Calculated properties

With PBEsol, we obtain for Ga$_3$AlAs$_4$ in P$\bar{4}$m2 (-1% biaxial strain in the (001) plane) a softest optical mode frequency at q = 0 (negative if unstable) of 63.81 cm^-1.
Calculations on CsKPb$_2$I$_6$ in P4/mmm with PBEsol yield a softest optical mode frequency at q = 0 (negative if unstable) of -47.82 cm^-1.
Calculations on a two-dimensional crystal of indium(II) sulfide (+4.5% uniaxial strain along a shortest lattice vector, other dimensions held) with PET-OMAD-S (machine-learned potential) yield a softest optical mode frequency at q = 0 (negative if unstable) of 29.59 cm^-1.
Calculations on CaFCl in P4/nmm (on the lattice of SrFCl) with PET-OMat-S (machine-learned potential) yield a softest optical mode frequency at q = 0 (negative if unstable) of 27.75 cm^-1.